monoclinic Ba₂BiBr (barium bismuth bromide) (space group C2/m) was studied in DD-RSH-CAM, where its calculated Eg equals 1.66 eV.
In4BiSb2Se (space group I-42m) was studied in GAM, where its D(E) averaged from about 0.4 eV below to about 0.4 eV above EF equals 0.290 states/eV per atom.
Within r2SCAN, cubic Sr₂Ge (strontium germanide) (space group Fm-3m) is found to have a density of 3.676 g/cc, a ⟨dNN⟩ of 3.313 angstrom, an a-axis length of 7.651 angstrom and a mean distance between the strontium site and the 4 closest atoms of 3.313 angstrom.
Within SOGGA, rhombohedral NbPdS₂ (niobium palladium sulfide) (space group R-3m) is found to have a formation enthalpy of -0.81 eV/atom.